Calculated properties

Compound	Space group	Case	Method	Remark	Result
Pt	Fm-3m	Ru on Pt's site at the top of the slip by 1/6[11-2] on (111)	r2SCAN	this method probably overstates the magnetism	Bader charge on Ru at the site closest to the fault plane 0.60 e; distance between ruthenium and its closest atom, for Ru on the site nearest the fault plane 2.752 Å; net atomic charge of Ru from Bader analysis, far from the fault 0.60 e; dNN(Ru) far from the fault 2.754 Å; relaxation volume at a bulk-like site far from the fault plane -1.0 Å^3
ZrSi2 (zirconium disilicide)	Cmcm	ruthenium diffusion via vacancies, replacing Zr, paired with a vacancy on the Zr sublattice, axis lengths c < a < b	r2SCAN	-	Bader charge of Ru in the lowest-energy configuration -1.92 e; Ru magnetic moment in the lowest-energy configuration 0 μ_B; relaxation volume Ω_rel of the lowest-energy state -2.7 Å^3; shortest Ru-Si distance in the lowest-energy state 2.27 Å